[r²SCAN] SrCr2As2 (101) surface (I4/mmm), As termination above Cr: outer atoms move out from slab middle (As) = -0.01 Å
[r2SCAN+U] Ga2V2O7 (10-1) surface (C2/c), 2 O termination above V (out of GaV), Ga (out of GaV) and O: outer atoms move out from slab middle (O) = 0.31 Å